DFT results

Crystal, Space group, System, Method, Remark, Result
C4H6N2Se3, "P21/c, monoclinic", -, rVV10, doubtful: two programs disagree under rVV10, m_e* 2.70 m₀
Cl2 H5 P1, "Imm2, orthorhombic", -, RPA@r2SCAN, doubtful: it includes the strain energy of another functional's geometry, ΔE_f -0.3 eV per atom
Ca6 I6 O2 S1, "P-31m, trigonal", -, r2SCAN+D3(BJ)-ATM, -, calculated electronic band gap 2.6 eV
calcium hafnium titanium oxide Ca2HfTiO6, "I4/m, tetragonal", at 3 GPa, PET-MAD-S 1.6+D3(BJ) (machine-learned potential), -, V/N 12 Å³/atom